DFT results

Ir5Ga4Sn (P4/mmm), (001) surface | r2SCAN | workfunction 4.27 eV
GaN with 29% AlN, doped with 10^18 cm⁻³ Mg, grown at 900 °C with anion share 1 and 10^0 bar of hydrogen | r2SCAN (remark: hydrogen from H2 or its compound with the anion, whichever gives it the lower chemical potential) | Fermi energy at room temperature 0.182 eV
cubic perovskite LiBaH₃ | r2SCAN | total magnetic moment per atom 0.00 μ_B/atom
orthorhombic Ba₃PdO (No. 62), (1 0 1) facet | r2SCAN+rVV10 | surface energy 0.57 J m-2
orthorhombic Yb₈Si₁₁ (No. 44), (0 1 5) facet | r2SCAN+rVV10 | surface energy 1.33 J m-2
orthorhombic HfSnO₄ (No. 65) | r2SCAN | average volume per atom 12.3 Å^3/atom
GaAs with 40% GaP, doped with 10^17.9 cm⁻³ Be and 10^20.5 cm⁻³ Sb, grown at 1000 °C with anion share 0.5 | HSE (33% exact exchange) defect energies in mass action | log10 hole carrier concentration (cm-3) 17.81 | μ − μ_sat -0.229 eV
tetragonal La₂O₂Te (No. 139), Sr dopant on a La site (Sr(La)) | a hydrogen-like model (on r2SCAN's band mass) | acceptor ionization energy ΔEA from the valence band edge 0.02 eV | deepest defect energy level (above the VBM or below the CBM, whichever is closer) 0.02 eV
rhombohedral Bi₂HgTiO₆ (No. 146) | r2SCAN+rVV10 | average volume per atom 13.9 Å^3/atom
orthorhombic HgCd₂F₆ (No. 71) | r2SCAN+rVV10 | formation energy -2.24 eV atom⁻¹
monoclinic LiAsSe₂ (No. 9), H in an interstitial position (Hᵢ) | r2SCAN+rVV10, against HSE06's band edges | donor transition level below the conduction band minimum 0.31 eV | acceptor level of interstitial hydrogen above the valence-band maximum 0.83 eV | deepest defect energy level (above the VBM or below the CBM, whichever is closer) 0.31 eV
rhombohedral Cs₂PbB₆O₁₂ (No. 167) | r2SCAN+rVV10 | formation energy -2.37 eV atom⁻¹
hexagonal Ba₂NiSi (No. 187), (101̄0) facet | r2SCAN | surface energy 0.46 J m-2
tetragonal RaBaO₂ (No. 123) | r2SCAN | total magnetic moment per atom 0.00 μ_B/atom
Zn-doped GaAs (10^19.12 cm⁻³) grown at 1000 °C with an anion share of 0.45 | HSE (33% exact exchange) defect and phase energies in mass action (remark: in holes, at the solubility limit) | log10 doping limit (cm⁻³) 20.19
Na3LuBr6 (C2), ion: Bi3+ | r2SCAN with spin-orbit coupling, ΔSCF scaled to measurement | Bi³⁺ ¹S_0 → ³P_1 absorption energy 3.30 eV | Bi(III) photoluminescence (PL) energy 3.00 eV